Crystal; Space group; Case; Functional; Remark; Result
rock salt potassium chloride(001); Fm3̄m; 18.7 Å film; GGA-PBEsol; -; "mean distance to the nearest neighbour 3.104 Å; distance between the film's outermost nuclei 15.62 Å; shortest distance between two atoms 3.090 Å"
ordered Sb₂Se₁.₅Te₁.₅(010); C2/m; 6.2 Å film; GGA-PBEsol; doubtful: the cell's symmetry or starting geometry may have kept it from a lower structure; "mean distance to the nearest neighbour 2.692 Å; distance between the film's outermost nuclei 4.322 Å; shortest distance between two atoms 2.494 Å"
ZnGeN₂ (zinc germanium nitride); R3m; (112̄0)-oriented surface, 4.8 Å film; GGA-PBE; -; "mean distance to the nearest neighbour 1.842 Å; distance between the film's outermost nuclei 3.650 Å; shortest distance between two atoms 1.758 Å"
clinopyroxene MgGeO3; C2/c; (001) surface, 10.2 Å film; GGA-PBEsol; -; "mean distance to the nearest neighbour 1.793 Å; distance between the film's outermost nuclei 9.031 Å; shortest distance between two atoms 1.698 Å"
Y2Al3As2; -; (001) film, about 14 Å thick (on the ordered crystal's own axes), with Bi for the outermost As; GGA-PBEsol; -; "mean distance to the nearest neighbour 2.797 Å; height between the outermost atoms 13.06 Å; distance from a replaced site to the nearest atom of the rest of the film 2.927 Å"
RuHf; -; thin film exposing the (110) face, about 9 Å thick, with Zr for the outermost Hf; GGA-PBE; -; "mean distance to the nearest neighbour 2.745 Å; height between the outermost atoms 6.967 Å; distance from a replaced site to the nearest atom of the rest of the film 2.813 Å"
SnPbTe₂(110); P4/mmm; 12.7 Å film; r²SCAN; -; "mean distance to the nearest neighbour 2.996 Å; distance between the film's outermost nuclei 9.890 Å; shortest distance between two atoms 2.929 Å"
Nb₃Te₄(0001); P6₃/m; 9.1 Å film; GGA-PBE; -; "mean distance to the nearest neighbour 2.755 Å; distance between the film's outermost nuclei 8.108 Å; shortest distance between two atoms 2.665 Å"
Na₃Cl₂Br(112̄0); P6̄m2; 6.0 Å film; GGA-PBE; -; "mean distance to the nearest neighbour 2.725 Å; distance between the film's outermost nuclei 4.352 Å; shortest distance between two atoms 2.642 Å"
PbSi₄Ge₅(100); I4̄m2; 8.1 Å film; GGA-PBE; doubtful: the cells may differ in a second way, such as a distortion that only some of them made, so their differences needn't come from the stated change; "mean distance to the nearest neighbour 2.477 Å; distance between the film's outermost nuclei 10.05 Å; shortest distance between two atoms 2.389 Å"
delafossite LaCuO2; R-3m; (10-10) surface, 7.8 Å film; GGA-PBE; -; "mean distance to the nearest neighbour 1.909 Å; distance between the film's outermost nuclei 6.574 Å; shortest distance between two atoms 1.741 Å"
ordered PbTe₀.₅S₀.₅(112̄0); R3̄m; 4.4 Å film; r²SCAN; -; "mean distance to the nearest neighbour 2.795 Å; distance between the film's outermost nuclei 2.225 Å; shortest distance between two atoms 2.711 Å"
Ge₃Bi₃SbAs₂Se₁₂; -; 2D sheet; r²SCAN; -; "mean distance to the nearest neighbour 2.677 Å; height between the outermost atoms 10.71 Å; lattice constant a 6.886 Å; mean distance from Sb to its 6 nearest neighbours 2.938 Å; mean distance from As to its 6 nearest neighbours 2.795 Å"
zinc blende ZnTe(110); -; 8.7 Å film; GGA-PBE; -; "mean distance to the nearest neighbour 2.627 Å; distance between the film's outermost nuclei 6.981 Å; shortest distance between two atoms 2.619 Å"
CaKCO₃F; -; thin film exposing the (112̄0) face, about 8 Å thick, with Se for the outermost O; GGA-PBEsol; -; "mean distance to the nearest neighbour 1.818 Å; height between the outermost atoms 8.568 Å; distance from a replaced site to the nearest atom of the rest of the film 1.874 Å"
CuSr₂O₂I₂; I4/mmm; 2D sheet, 3 layers; PBE+D3(BJ); -; "mean distance to the nearest neighbour 2.564 Å; height between the outermost atoms 26.32 Å; mean spacing of the layers 9.754 Å"